Calculated properties

Cu₂ZnSiS₂Se₂ (space group C2, #5)
functional: HSE06 hybrid DFT
remark: without LO-TO splitting
maximum zone-center phonon frequency (no LO-TO splitting): 496 cm⁻¹

Mg3Zn3S4Se2 (space group P3m1)
functional: PET-MAD-S 1.6 (machine-learned potential)
remark: without LO-TO splitting
maximum zone-center phonon frequency (no LO-TO splitting): 407 cm⁻¹

Hf2SnSb3 (space group P-4m2), +2.25% biaxial strain in the (100) plane
functional: GGA-PBEsol
remark: without LO-TO splitting
maximum zone-center phonon frequency (no LO-TO splitting): 200 cm⁻¹

CdMgTe₂ (space group P4/mmm, #123)
functional: SevenNet-l3i5 (machine-learned potential)
remark: without LO-TO splitting
maximum zone-center phonon frequency (no LO-TO splitting): 143 cm⁻¹

InGa₂AlAs₄ (space group Pmm2, #25), +2.4% (100) biaxial strain
functional: SOGGA
remark: without LO-TO splitting
maximum zone-center phonon frequency (no LO-TO splitting): 357 cm⁻¹

InGa2B2N5 (space group R3m), at 1.5 GPa
functional: r2SCAN meta-GGA
remark: without LO-TO splitting
maximum zone-center phonon frequency (no LO-TO splitting): 1251 cm⁻¹

SrCa₂Ga₄ (space group Immm, #71), +1.2% (001) biaxial strain
functional: GGA-PBEsol
remark: doubtful: the k-mesh, or the interpolation on it, may be too coarse; without LO-TO splitting
maximum zone-center phonon frequency (no LO-TO splitting): 205 cm⁻¹

In3As2 (space group P-3m1)
functional: SOGGA11
remark: without LO-TO splitting
maximum zone-center phonon frequency (no LO-TO splitting): 158 cm⁻¹